| crystal | functional | remark | result |
|---|---|---|---|
| a-Hf₀.₃₃Ba₀.₃₁La₀.₃Al₀.₀₆O₁.₂₁₄N₀.₁₉₈ | r²SCAN with HSE06's shift | a learned potential made the glass | computed Tauc gap 3.67 eV; refractive index at 633 nm 2.043 |
| amorphous 65ZrO₂-35TiO₂ (mol%) | r²SCAN+rVV10 | a learned potential made the glass | density 4.975 g/cm³; Young's modulus 135 GPa; mean coordination of the cations 6.33; mean bond length 2.073 Å; formation energy -3.54 eV/atom |
| amorphous Hf66Zr19La15 oxide | r2SCAN | a learned potential made the glass | static dielectric constant 18.1 |
| a-Ge₄₅Te₅₅ | r²SCAN with HSE06's shift | a learned potential made the glass | refractive index at 1550 nm 4.434 |
| amorphous Ge26As17Te39Se18 | r²SCAN with HSE06's shift | a learned potential made the glass | refractive index at 1550 nm 3.893 |
| amorphous C48H47B5 at 1.763 g/cm³ | r²SCAN+rVV10 | a learned potential made the glass | Young's modulus 111 GPa; mean coordination 3.55; mean bond length 1.509 Å; formation energy 0.0863 eV/atom; pressure 7.9 GPa |
| amorphous Hf78Sc22 oxide | r²SCAN with HSE06's shift | a learned potential made the glass | computed Tauc gap 5.50 eV; refractive index at 633 nm 2.095 |
| amorphous 80.9SiO₂-6.4B₂O₃-12.8ZnO (mol%) | r2SCAN | a learned potential made the glass | static dielectric constant 4.40 |
| amorphous 58.5Al₂O₃-37.4MgO-4.1Nb₂O₅ (mol%) | r²SCAN+rVV10 | a learned potential made the glass | density 3.240 g/cm³; Young's modulus 145 GPa; mean coordination of the cations 4.69; mean bond length 1.874 Å; formation energy -3.15 eV/atom |
| amorphous As29Se38Te33 | r²SCAN+rVV10 | a learned potential made the glass | density 4.945 g/cm³; Young's modulus 15.5 GPa; mean coordination 2.34; mean bond length 2.547 Å; formation energy 0.0382 eV/atom |
| amorphous Si57B24Al19 oxide | r2SCAN | a learned potential made the glass | static dielectric constant 4.41 |
| a-In₁₉Si₁₇Se₆₄ | r²SCAN+rVV10 | a learned potential made the glass | density 4.292 g/cm³; Young's modulus 20.4 GPa; mean coordination 3.07; mean bond length 2.501 Å; formation energy -0.478 eV/atom |
| a-Zr₀.₉Al₀.₁O₁.₃N₀.₄₃₃ | r2SCAN | a learned potential made the glass | static dielectric constant 25.9 |
| a-Ge₃₈Sb₇S₅₅ | r²SCAN+rVV10 | a learned potential made the glass | density 3.565 g/cm³; Young's modulus 28.5 GPa; mean coordination 2.81; mean bond length 2.344 Å; formation energy -0.205 eV/atom |
| a-Hf₀.₇Al₀.₂₂Zr₀.₀₈O₁.₁₅N₀.₄₉₃ | r2SCAN | a learned potential made the glass | static dielectric constant 20.5 |
| amorphous 71.2In₂O₃-19.8ZnO-9Al₂O₃ (mol%) | r²SCAN+rVV10 | a learned potential made the glass | density 6.510 g/cm³; Young's modulus 108 GPa; mean coordination of the cations 5.34; mean bond length 2.112 Å; formation energy -1.90 eV/atom |
| Co₈₉Hf₁₁ metallic glass | r2SCAN | a learned potential made the glass | density 9.996 g/cm³; mean bond length 2.578 Å; formation energy 0.00298 eV/atom |
| a-As₁₉Si₁₈Se₄₅Te₁₈ | r²SCAN+rVV10 | a learned potential made the glass | density 4.098 g/cm³; Young's modulus 15.4 GPa; mean coordination 2.57; mean bond length 2.417 Å; formation energy -0.176 eV/atom |
| amorphous 80ZnO-20WO₃ (mol%) | r2SCAN | a learned potential made the glass | static dielectric constant 13.1 |
| a-Ge₅Te₈₂Se₁₃ | r²SCAN with HSE06's shift | a learned potential made the glass | refractive index at 1550 nm 4.670 |
| amorphous Al42Si38Hf20 oxide | r2SCAN | a learned potential made the glass | static dielectric constant 7.68 |
| amorphous 84HfO₂-16ZrO₂ (mol%) | r²SCAN+rVV10 | a learned potential made the glass | density 8.853 g/cm³; Young's modulus 149 GPa; mean coordination of the cations 6.52; mean bond length 2.111 Å; formation energy -3.71 eV/atom |
| amorphous Ge40Sb10Si7Se43 | a learned potential | - | density 4.594 g/cm³; number density 35.86 atoms/nm³; mean coordination 3.107 |
| amorphous Fe67B20Hf13 | r2SCAN | a learned potential made the glass | density 8.865 g/cm³; mean coordination 11.9; mean bond length 2.546 Å; formation energy -0.0215 eV/atom |